crystal  space group  system  method  remark  result  lab value
ThNi₂Ge₂  I4/mmm  substitutional gallium impurity at the germanium site (Ga_Ge), under +0.75% of biaxial strain in the (001) plane (on the ordered crystal's own axes), 1 in 10  DFT (PBEsol)  -  cell parameter a 4.165 Å; c lattice constant 9.520 Å; mean dopant-site bond length (CN = 5) 2.413 Å; relative change in mean atomic volume -0.027 %  -
Co₂NiSi₆  Immm  (100) slab, 7.5 Å film  DFT (PBEsol)  -  γ_surf 1.9 J/m2  -
SnGe₂STe₂  Cm  (010) slab, 6.3 Å film  HSE06@PBE  -  calculated direct band gap 1.192 eV  -
Sc₃In₂GaN₆  C2/m  (010) slab, 14.4 Å film  DFT (PBEsol)  -  electron affinity χ 3.4 eV  -
PbSnSe2  R-3m  -  DFT (LDA)  -  cell parameter a 4.209 Å; c lattice constant 20.81 Å  -
TlAlPAs  P3m1  (112̄0) slab, 10.3 Å film  PBE+D3  -  electron affinity χ 4.3 eV  -
In5GaN6  P31m  -  DFT (r2SCAN)  -  cell parameter a 6.044 Å; c lattice constant 5.633 Å  -
B20 MnSi  -  -  r²SCAN+rVV10  doubtful: it includes the strain energy of another functional's geometry  ΔHf -0.3 eV/atom  formation enthalpy = -60 kJ/mol